DFT results

We ran HSE06@PBE on fluorite CdF2 in Fm-3m and found that its calculated band gap is 5.1 eV. In the lab, it shows a band gap of 8.0 eV (approximate).
When wurtzite MgTe in No. 186 (+1.5% isotropic strain within the (10-10) plane) is calculated with DFT (PBEsol) (remark: without LO-TO splitting), the ω_max(Γ) is 258 cm⁻¹.